SrAl2GeO6 [C2/c] by DFT-r2SCAN => Al 3p orbital occupancy per atom 0.7, centre of gravity of the occupied Al 3p states with respect to the top of the valence band -2.99 eV, Ge 4s orbital occupancy per atom 0.5, centre of gravity of the occupied Ge 4s states with respect to the top of the valence band -7.01 eV, Ge 4p orbital occupancy per atom 1.0, centre of gravity of the occupied Ge 4p states with respect to the top of the valence band -3.83 eV
Cs2Yb2BiAs [P4mm] by r²SCAN+rVV10 => centre of gravity of the occupied Bi 6s states with respect to the top of the valence band -10.82 eV, Bi 6p orbital occupancy per atom 4.1, centre of gravity of the occupied Bi 6p states with respect to the top of the valence band -2.20 eV, As 4s orbital occupancy per atom 1.5, centre of gravity of the occupied As 4s states with respect to the top of the valence band -10.56 eV, As 4p orbital occupancy per atom 4.2
VMo2Si [Ama2] by DFT-r2SCAN => average interband contribution to Im(ε) in the 800–2500 nm range 46
Y6Sb3AsSe2 [C2/m] by r²SCAN+rVV10 => absorption cross section per unit volume of a small sphere in water from 400 to 700 nm 11 μm²/μm³, absorption cross section per unit volume of a small sphere in water from 700 to 1350 nm 13 μm²/μm³
ZrAu8 [I4/mmm] by DFT-r2SCAN => (ρλ)_max (worst transport axis) 16.5 ×10⁻¹⁶ Ω m²
Ca2CuGe3 [P6/mmm] by DFT-r2SCAN => electric field gradient (EFG) V_zz at copper nuclei 3.77 ×10²¹ V/m², η of the EFG at Cu 0.00, absolute value of the nuclear quadrupole coupling constant of copper 20.1 MHz, max. NQR freq. (Cu) 10.0 MHz, electric field gradient (EFG) V_zz at germanium nuclei 6.12 ×10²¹ V/m², η of the EFG at Ge 0.24
C14H12Cl4Sn [C2/c] by DFT-HSE06 => computed lowest direct bandgap 4.04 eV, computed band gap with SOC 3.73 eV, computed direct gap E_g,dir with spin-orbit coupling included 4.05 eV
Ba3GaSb3 [Pnma] by r²SCAN+rVV10 => bulk-to-shear modulus ratio 1.84, compressional wave velocity 3.36 km s⁻¹, transverse sound velocity 1.89 km s⁻¹, average sound velocity 2.10 km s⁻¹, Debye temperature θ_D 185 K, minimum lattice thermal conductivity κ_min 0.35 W m⁻¹ K⁻¹
RbCeRhS3 [P2_1/m] by r²SCAN+rVV10 => heat of formation -1.47 eV atom⁻¹
Pd8PtGe2 [C2/m] by DFT-r2SCAN => real part of the dielectric constant at a wavelength of 633 nm -8.9, absorptive part ε_2 of the complex permittivity for 633 nm light 19
C16H16O2 [P21/c] by r²SCAN+rVV10 => mean atoms-in-molecules (AIM) charge on C 0.10 e, mean atoms-in-molecules (AIM) charge on H 0.05 e, mean atoms-in-molecules (AIM) charge on O -1.18 e
LaCoAl4 [Pmma] by DFT-r2SCAN => real part of the dielectric constant at a wavelength of 633 nm 3.4, absorptive part ε_2 of the complex permittivity for 633 nm light 27
Cs4RbKBi2 [P-6m2] by r²SCAN+rVV10 => hole effective mass in the ab plane 1.8 m_0, m_h* (∥ c) 2.8 m_0
LiTl3Sb2S6 [C2/m] by DFT-r2SCAN => distance between the nearest antimony and sulfur atoms 2.61 Å, distance between the nearest lithium and sulfur atoms 2.62 Å, distance between the nearest thallium and sulfur atoms 3.09 Å
Ba2Ga3Ge5 [P-4m2] by DFT-r2SCAN => real part of the dielectric constant at a wavelength of 633 nm 1.9, absorptive part ε_2 of the complex permittivity for 633 nm light 23
Ca2In2Ga [C2/m] by DFT-r2SCAN => Drude plasma energy ħΩ_p 3.08 eV, Fermi velocity v_F (rms) 5.90 ×10⁵ m/s, ρ_0λ product 31.6 ×10⁻¹⁶ Ω m², plasma frequency along the direction where it is lowest 2.05 eV, largest principal value of ω_p 4.17 eV, ρλ product along the best axis 17.2 ×10⁻¹⁶ Ω m²